Within r²SCAN on r²SCAN+rVV10 geometries, the reaction Si-N + HBr → Si-Br + H-N of one molecule with one Si-N bond in hydrogenated amorphous silicon carbonitride (SiCN:H) with 39% H (modelled as Si36N22C28H54) (at one 1.79 Å bond picked for a low product, with the attacked Si bonded to 4 N, and the leaving N to 3 Si at angles of 112° and 127° to the bond) (remark: barely checked against measurements; the glass is a bond-switching model; probably about 0.2 eV too low, to judge by coupled cluster on molecules) is found to have an energy of the activated complex relative to the free gas and the bare glass of 3.94 eV and an energy barrier relative to the most stable pre-reaction complex at the bond of 4.02 eV. The band of the antisymmetric deformation of GeH3 bonded to Ge (2 modes per cell) at the reacting site before the step GeH3* → GeH* + H2(g) (at the two atoms of one dimer (Ge-GeH3 and Ge-H)) on otherwise H-covered Si(001)-2×1 (2.4 nm² cell) was studied in PBEsol (remark: not checked against measurements; rough, from few k-points), where its IIR per cell (in-plane, x + y) equals 130 km/mol.